r2SCAN+SOC predicts that the (100) surface of Ta8V (I4/mmm) (9.7 Å film) has a work function φ of 3.8 eV.
r2SCAN gives the (11-20) surface of Hf2ZrVN4 (R3m) (6.3 Å film) a work function φ of 3.3 eV.
r2SCAN+SOC predicts that the (10$\bar{1}$0) surface plane of SnAgLu (P6$_3$mc, no. 186) (8.0 Å film) has a work function φ of 4.5 eV.
HSE06 gives the (100) surface of LaPtRhGe2 (P4/nmm) (4.3 Å film) a work function φ of 3.9 eV.
LDA predicts that the (100) surface plane of AuCo$_2$Zr$_2$ (P4/mbm, no. 127) (6.9 Å film) has a work function φ of 3.3 eV.
SG4 predicts that the (10-10) surface of Hf3IrAu2Al3 (P-62m) (5.8 Å film) has a work function φ of 3.5 eV.
vdW-DF-cx gives the (100) surface plane of cobalt monogermanide (CoGe) (Pnma, no. 62) (13.4 Å film) (remark: doubtful) a work function φ of 4.7 eV.
PBEsol gives the (101) surface plane of GaZnZr$_4$ (P4/mcc, no. 124) (4.1 Å film) a work function φ of 3.8 eV.